{"formula": "cubic Rh", "sg": "No. 225", "case": "Mo impurity on the (111) surface, stepped (332) slab, no reconstruction, step type: B (close-packed, triangular microfacet), terrace width: 12.3 Å, coverage: 1 Mo per 8.0 Å of step, adatom site: terrace hcp", "xc": "LDA on rescaled PBEsol geometries", "Mo site moment, m(Mo) [μ_B]": 0.0}